Computed values

formula, method, remark, result
manganese atom replacing selenium in a free-standing 2H-WSe2 monolayer, hybrid DFT (HSE06), a hybrid suits the metal reservoir poorly; not checked against measurements, formation energy when neutral (from α-Mn and solid Se) 2.69 eV
free-standing hexagonal BN monolayer with one N atom replaced by P, hybrid DFT (HSE06), depends on the cell's size; not checked against measurements, formation energy when neutral (from black P and N2 gas) 4.03 eV
Ta_W–H_ad complex in free-standing monolayer 2H-WS2, r2SCAN+rVV10, the same atoms are lower as another defect; not checked against measurements, "formation energy when neutral (from bcc Ta, H2 gas and bcc W) -0.27 eV"
an adatom of F on the S face on free-standing monolayer MoSSe (Janus 2H), r2SCAN+rVV10, not checked against measurements, formation energy when neutral (from F2 gas) -0.59 eV
substitutional vanadium at the Zr site in free-standing monolayer 1T-ZrS2, rev-vdW-DF2, "a lower bound, as the guest's own compounds aren't counted; not checked against measurements", "formation energy when neutral (Zr-rich, with V from bcc V) 2.93 eV; formation energy when neutral (S-rich, with V from bcc V) -1.77 eV"
Li_ad on free-standing ML 2H-MoTe2, rev-vdW-DF2, a carrier spreads over the cell; not checked against measurements, formation energy when neutral (from bcc Li) 0.15 eV
Cl adatom on free-standing monolayer phosphorene, r2SCAN+rVV10, not checked against measurements, formation energy when neutral (from Cl2 gas) -0.35 eV
Fe_Mo–H_ad complex in free-standing monolayer 2H-MoS2, r2SCAN+rVV10, not checked against measurements, "formation energy when neutral (from bcc Fe, H2 gas and bcc Mo) 3.49 eV"
substitutional vanadium at the Zr site in free-standing monolayer 1T-ZrSe2, rev-vdW-DF2, depends on the cell's size; not checked against measurements, formation energy when neutral (from bcc V and hcp Zr) 2.65 eV
free-standing 1T-SnS2 monolayer with an Ni interstitial inside the layer, r2SCAN+rVV10, the same atoms are lower as another defect; not checked against measurements, formation energy when neutral (from fcc Ni) 1.29 eV
I_Se in free-standing monolayer InSe, hybrid DFT (HSE06), "depends on the cell's size; a lower bound, as the guest's own compounds aren't counted; not checked against measurements", "formation energy when neutral (In-rich, with I from solid I) 0.31 eV; formation energy when neutral (Se-rich, with I from solid I) 1.60 eV"
Ta_Mo–H_ad complex in free-standing monolayer 2H-MoSe2, hybrid DFT (HSE06), "the same atoms are lower as another defect; a lower bound, as the guest's own compounds aren't counted; not checked against measurements", "formation energy when neutral (Mo-rich, with Ta from bcc Ta and H from H2 gas) 0.10 eV; formation energy when neutral (Se-rich, with Ta from bcc Ta and H from H2 gas) -2.21 eV"
Si on S's site in free-standing monolayer 1T-HfS2, hybrid DFT (HSE06), not checked against measurements, formation energy when neutral (from diamond-structure Si and α-S) 5.26 eV
Sn_Ga in free-standing monolayer GaTe, rev-vdW-DF2, not checked against measurements, formation energy when neutral (from α-Sn and solid Ga) 1.11 eV